First-principles data

Mo(CO)6-treated amorphous HfO2 (6.7 OH/nm², Mo(CO)5 adsorbed, CO released), reaction Mo(CO)5* + H2 → Mo(CO)4(H2)* + CO, 1.19 nm² surface unit cell, gas-phase pressure of 10 Pa | transition-state theory on rev-vdW-DF2//r2SCAN+rVV10 (remark: not checked against measurements; one patch of a glass that a learned potential made; the ligand could probably leave far faster unaided) | Arrhenius activation energy for reaction from the adsorbed state (250 °C) 1.26 eV | log10 of the rate constant from the adsorbed state in s⁻¹ at 250 °C 3.3 | decadic logarithm of the reverse reaction rate constant, k in s⁻¹, at 250 °C 11.9 | base-10 logarithm of the reactive sticking coefficient, 250 °C -10.1